Calculations on a neutral N vacancy (site 7 of 8) in In5Ga2AlN8 (P3m1) (48-atom cell) with DFT (PBEsol) (remark: doubtful) yield a net spin moment of the cell of 0.110 μB and a largest spin moment on one atom of 0.008 μB.
Calculations on the point defect K_Ba (5-fold site) in monoclinic Ba2OFAt (C2/m, monoclinic) (sublattice concentration 1/12) with r2SCAN meta-GGA yield a net spin moment of the cell of 1 μB and a largest spin moment on one atom of 0.492 μB.